First-principles data

The initial uptake of tetrakis(dimethylamido)hafnium after the inhibitor (dimethylamino)trimethylsilane (100 Pa; a layer with a one-molecule gap in each cell wherever it stays) on disordered RuO2 layer on Ru(0001), with 3.8 OH per nm² (a model of ruthenium's native oxide) versus amorphous HfO2 with 6.7 OH per nm² (precursor at 10 Pa) was studied in transition-state theory on optB88-vdW//r2SCAN+rVV10 (no better than guessing on published processes) (remark: r2SCAN+rVV10 missed its lab check on sticking probabilities; first steps on ideal surfaces, not a film's selectivity; one patch of a glass that a learned potential made; this approach missed its lab check on selectivity; uptake on HfO2 is rough; uptake on oxidised Ru is rough), where its log₁₀ of the uptake selectivity ratio, oxidized Ru over HfO2, at 150 °C equals -3.8 and its log₁₀ of the uptake selectivity ratio, oxidized Ru over HfO2, at 250 °C equals -4.3.